At the DFT-HSE06 level, a (100) film of AgZnVO4 (about 8 Å thick, with Se for the outermost O) shows a valence band maximum below the vacuum level of 6.2 eV.

At the PBEsol+D3(BJ) level, the ordered InP<sub>0.75</sub>As<sub>0.25</sub> (11-20) surface in R3m (4.2 Å film) shows a valence band maximum below the vacuum level of 5.3 eV.

According to rev-vdW-DF2, a (001) film of PbCl2 (about 9 Å thick, with Br for the outermost Cl) has a valence band maximum below the vacuum level of 6.8 eV.

At the HSEsol level, the wurtzite MgS (11-20) surface in P6<sub>3</sub>mc (6.0 Å film) shows a valence band maximum below the vacuum level of 6.9 eV.

At the DFT-HSE06 level, a sheet of CrAlSe3 in Cmc21 (1 layer) shows a valence band maximum below the vacuum level of 6.3 eV.

At the DFT (LDA) level, the PbSSnTe (010) surface in P2<sub>1</sub>/m (8.6 Å film) shows a valence band maximum below the vacuum level of 4.8 eV.

According to HSE06+D3(BJ), a sheet of Hf4Se5Te3 in Pm (1 layer) (remark: doubtful: this k-mesh is coarse for a metal) has a valence band maximum below the vacuum level of 5.4 eV.

According to DFT-HSE06, a (11-20)-oriented film of FrLuSe<sub>2</sub> (about 8 Å thick (on the ordered crystal's own axes)) has a valence band maximum below the vacuum level of 4.7 eV.